Relaxed structures from a DFT study of these cases, among others:
- the reaction HF(g) → HF(surface, split or whole) on GaN(0001), with NH2 on three in four of the top Ga atoms and NH3 on the rest, after adsorbing 1.0 HF per nm²
- the removal of one surface atom as NH3(g) on GaN(0001), with NH2 on three in four of the top Ga atoms and NH3 on the rest, after adsorbing 1.0 HF per nm²
- the reaction HF(g) → HF(surface, split or whole) on GaN(0001), with NH2 on three in four of the top Ga atoms and NH3 on the rest, after adsorbing 1.9 HF per nm²
- the removal of one surface atom as NH3(g) on GaN(0001), with NH2 on three in four of the top Ga atoms and NH3 on the rest, after adsorbing 1.9 HF per nm²
- the reaction HF(g) → HF(surface, split or whole) on GaN(0001), with NH2 on three in four of the top Ga atoms and NH3 on the rest, after adsorbing 3.8 HF per nm²
- the removal of one surface atom as GaF3(g) on GaN(0001), with NH2 on three in four of the top Ga atoms and NH3 on the rest, after adsorbing 3.8 HF per nm²
- the removal of one surface atom as NH3(g) on GaN(0001), with NH2 on three in four of the top Ga atoms and NH3 on the rest, after adsorbing 3.8 HF per nm²
- the reaction HF(g) → HF(surface, split or whole) on GaN(0001), with NH2 on three in four of the top Ga atoms and NH3 on the rest, after adsorbing 5.7 HF per nm²

They can include metastable forms and reference structures, such as a clean host or a free molecule. Learned potentials proposed many of the starting structures, and made any amorphous part.

The surface at one coverage (F6Ga48H42N60), relaxed in r2SCAN+rVV10 with the first 57 atoms held:
156
Lattice="11.0056 0 0 -5.5028 9.5311 0 0 0 31" pbc="T T F"
H 1.828 0.011 2
H -0.904 1.588 2
H 1.828 3.165 2
H 7.331 3.188 2
H 4.598 4.766 2
H 7.33 6.342 2
H 1.828 6.365 2
H -0.904 7.942 2
H 1.828 9.52 2
N 7.339 0.003 3.02
N 4.586 1.588 2.954
N 10.085 1.588 3.02
N 1.836 3.18 3.02
N 7.339 3.174 3.02
N -0.917 4.766 2.954
N 4.582 4.766 3.02
N -3.667 6.357 3.02
N 1.836 6.351 3.02
N -0.921 7.943 3.02
N 4.586 7.943 2.954
N -3.667 9.528 3.02
Ga 3.708 0.068 3.603
Ga 0.917 1.588 3.64
Ga 6.342 1.589 3.604
Ga 3.708 3.109 3.603
Ga -1.795 3.245 3.604
Ga 0.839 4.766 3.603
Ga 6.42 4.766 3.64
Ga -1.795 6.286 3.603
Ga 3.708 6.422 3.603
Ga 0.917 7.943 3.64
Ga 6.342 7.943 3.603
Ga 3.708 9.463 3.604
N 3.668 0 5.56
N 9.171 0 5.56
N 0.917 1.589 5.56
N 6.42 1.589 5.56
N -1.834 3.177 5.56
N 3.668 3.177 5.56
N 0.917 4.766 5.56
N 6.42 4.766 5.56
N -1.834 6.354 5.56
N 3.668 6.354 5.56
N -4.586 7.943 5.56
N 0.917 7.943 5.56
Ga 1.834 0 6.198
Ga 7.337 0 6.198
Ga -0.917 1.589 6.198
Ga 4.586 1.589 6.198
Ga 1.834 3.177 6.198
Ga 7.337 3.177 6.198
Ga -0.917 4.766 6.198
Ga 4.586 4.766 6.198
Ga -3.669 6.354 6.198
Ga 1.834 6.354 6.198
Ga -0.917 7.943 6.198
Ga 4.586 7.943 6.198
N 1.827 0.004 8.139
N -0.913 1.584 8.139
N 4.585 1.592 8.139
N 1.829 3.178 8.14
N 7.338 3.175 8.138
N -0.917 4.763 8.146
N 4.588 4.769 8.138
N -3.665 6.355 8.143
N 1.829 6.352 8.145
N -0.91 7.944 8.142
N 4.583 7.945 8.138
N 1.838 9.526 8.141
Ga 3.664 0.003 8.769
Ga 0.914 1.596 8.803
Ga 6.422 1.58 8.781
Ga -1.829 3.167 8.786
Ga 3.662 3.181 8.779
Ga 0.915 4.761 8.803
Ga 6.422 4.763 8.774
Ga -1.826 6.354 8.782
Ga 3.667 6.362 8.786
Ga 0.924 7.944 8.801
Ga 6.41 7.945 8.785
Ga 3.671 9.53 8.81
N 3.663 0.009 10.711
N 0.922 1.599 10.74
N 6.417 1.583 10.723
N 3.667 3.187 10.718
N 9.172 3.164 10.726
N 6.427 4.766 10.72
N -1.823 6.359 10.739
N 3.662 6.358 10.723
N 0.92 7.945 10.747
N 6.413 7.942 10.731
N 3.672 9.527 10.745
N 0.906 4.759 10.757
Ga 1.827 0.004 11.322
Ga 4.583 1.603 11.313
Ga 7.333 3.168 11.313
Ga 4.588 4.77 11.309
Ga -3.672 6.361 11.315
Ga -0.92 7.959 11.339
Ga 7.349 0.014 11.429
Ga -0.907 1.578 11.42
Ga 1.849 3.173 11.441
Ga -0.928 4.753 11.355
Ga 1.831 6.354 11.354
Ga 4.575 7.942 11.436
F 4.542 1.612 13.123
F 7.38 3.166 13.128
F 4.641 4.849 13.114
F -3.557 6.281 13.12
F -3.641 9.475 13.143
N 7.141 0.027 13.301
N -0.767 1.698 13.311
N 2.026 3.325 13.318
N -1.142 4.602 13.313
N 1.97 6.236 13.314
N 4.459 7.813 13.322
N -0.928 8.253 13.269
H -0.083 8.851 13.435
H -0.934 3.611 13.546
H -2.139 4.736 13.494
H 2.16 5.224 13.49
H -1.766 8.778 13.522
H 0.033 1.153 13.627
H 2.836 2.765 13.583
H 2.791 6.804 13.585
H 4.97 6.98 13.61
H 7.038 0.971 13.661
H 9.416 1.299 13.755
H 1.227 2.922 13.798
H 4.943 8.591 13.761
H 2.393 9.096 13.799
H 1.159 6.474 13.92
H -0.795 7.446 13.923
H -0.648 5.259 13.967
H 6.206 4.782 14.393
H -3.312 7.693 14.939
F -0.181 6.42 14.961
H 4.969 0.947 15.055
H 8.157 2.463 15.155
H 3.171 4.36 15.185
N 6.285 4.878 15.408
H 6.835 5.744 15.625
H -2.076 6.9 15.658
H 6.797 4.038 15.778
H 5.316 4.922 15.783
N -3.042 7.205 15.788
H -0.051 9.13 15.834
N 5.297 0.595 15.952
H 7.012 1.774 16.119
N 7.72 2.515 16.069
N 3.424 4.819 16.06
H 2.891 5.682 16.078
H -3.045 7.88 16.543
H 4.529 0.694 16.606
H 8.431 2.327 16.763
H 3.044 4.244 16.804

The surface at one coverage (F8Ga48H44N60), relaxed in r2SCAN+rVV10 with the first 57 atoms held:
160
Lattice="11.0056 0 0 -5.5028 9.5311 0 0 0 31" pbc="T T F"
H 1.828 0.011 2
H -0.904 1.588 2
H 1.828 3.165 2
H 7.331 3.188 2
H 4.598 4.766 2
H 7.33 6.342 2
H 1.828 6.365 2
H -0.904 7.942 2
H 1.828 9.52 2
N 7.339 0.003 3.02
N 4.586 1.588 2.954
N 10.085 1.588 3.02
N 1.836 3.18 3.02
N 7.339 3.174 3.02
N -0.917 4.766 2.954
N 4.582 4.766 3.02
N -3.667 6.357 3.02
N 1.836 6.351 3.02
N -0.921 7.943 3.02
N 4.586 7.943 2.954
N -3.667 9.528 3.02
Ga 3.708 0.068 3.603
Ga 0.917 1.588 3.64
Ga 6.342 1.589 3.604
Ga 3.708 3.109 3.603
Ga -1.795 3.245 3.604
Ga 0.839 4.766 3.603
Ga 6.42 4.766 3.64
Ga -1.795 6.286 3.603
Ga 3.708 6.422 3.603
Ga 0.917 7.943 3.64
Ga 6.342 7.943 3.603
Ga 3.708 9.463 3.604
N 3.668 0 5.56
N 9.171 0 5.56
N 0.917 1.589 5.56
N 6.42 1.589 5.56
N -1.834 3.177 5.56
N 3.668 3.177 5.56
N 0.917 4.766 5.56
N 6.42 4.766 5.56
N -1.834 6.354 5.56
N 3.668 6.354 5.56
N -4.586 7.943 5.56
N 0.917 7.943 5.56
Ga 1.834 0 6.198
Ga 7.337 0 6.198
Ga -0.917 1.589 6.198
Ga 4.586 1.589 6.198
Ga 1.834 3.177 6.198
Ga 7.337 3.177 6.198
Ga -0.917 4.766 6.198
Ga 4.586 4.766 6.198
Ga -3.669 6.354 6.198
Ga 1.834 6.354 6.198
Ga -0.917 7.943 6.198
Ga 4.586 7.943 6.198
N 1.833 -0.001 8.143
N 7.335 0.001 8.135
N -0.914 1.589 8.145
N 4.587 1.589 8.138
N 1.836 3.174 8.139
N 7.334 3.178 8.141
N -0.918 4.768 8.142
N 4.59 4.764 8.142
N 1.831 6.352 8.143
N 7.334 6.352 8.138
N -0.915 7.944 8.142
N 4.586 7.944 8.138
Ga 3.671 0.008 8.787
Ga 0.924 1.589 8.789
Ga 6.416 1.585 8.8
Ga -1.838 3.182 8.779
Ga 3.672 3.171 8.792
Ga 0.914 4.757 8.783
Ga 6.425 4.768 8.797
Ga -1.842 6.356 8.788
Ga 3.672 6.357 8.774
Ga 6.417 7.938 8.793
Ga 0.921 7.95 8.787
Ga 3.662 9.527 8.787
N 3.672 0.006 10.73
N 0.929 1.592 10.737
N 6.417 1.582 10.736
N -1.837 3.186 10.73
N 3.666 3.171 10.731
N 0.91 4.749 10.738
N 6.424 4.765 10.741
N -1.846 6.353 10.727
N 3.67 6.361 10.721
N 0.925 7.946 10.729
N 6.413 7.937 10.735
N 3.661 9.525 10.725
Ga 10.085 1.581 11.299
Ga 7.329 3.166 11.341
Ga 4.586 4.762 11.309
Ga 1.833 6.352 11.297
Ga -0.919 7.944 11.297
Ga -3.664 9.522 11.342
Ga 7.332 0.004 11.439
Ga 4.588 1.584 11.441
Ga 1.839 3.169 11.378
Ga -0.928 4.766 11.354
Ga 7.325 6.354 11.446
Ga 4.592 7.952 11.366
F -0.895 1.62 13.088
F 4.498 4.834 13.125
F 1.797 6.258 13.118
F -0.832 7.932 13.118
F -3.686 9.446 13.133
F 7.35 3.149 13.152
N 4.401 1.619 13.318
N 2.013 3.207 13.334
N -0.956 4.96 13.31
N -3.59 6.266 13.317
N 4.347 7.877 13.309
N 1.928 9.467 13.328
H 2.787 2.53 13.543
H -1.902 5.351 13.53
H -0.274 5.684 13.543
H 3.489 8.444 13.509
H 2.367 4.128 13.595
H 4.14 6.911 13.568
H 4.498 0.678 13.688
H 7.297 0.883 13.677
H 5.125 2.192 13.745
H 6.72 5.631 13.699
H 1.153 8.912 13.685
H -3.737 7.173 13.755
H 1.188 3.027 13.943
H -0.734 4.155 13.934
H 5.085 8.204 13.967
H -1.552 7.304 14.672
H 9.226 1.035 14.844
F 0.048 3.325 15.203
H 4.734 5.259 15.197
H 1.567 6.237 15.195
H 2.891 0.65 15.253
H 8.086 4.069 15.269
H -0.599 2.003 15.51
F 5.647 8.472 15.57
H 10.455 0.197 15.655
N 9.844 1.101 15.652
N -1.592 7.137 15.682
H 0.762 4.985 15.878
H -2.196 6.289 15.862
H 5.256 6.636 15.942
H -3.783 9.268 15.915
N 1.026 5.967 16.013
H -0.622 6.897 15.983
N 2.663 0.111 16.083
N 8.008 4.671 16.084
N 5.114 5.63 16.062
H -1.976 8.029 16.083
H 7.007 4.862 16.218
H 9.293 1.15 16.5
H 4.406 5.504 16.775
H 1.649 6.014 16.809
H 2.605 0.765 16.854
H 8.349 4.143 16.878
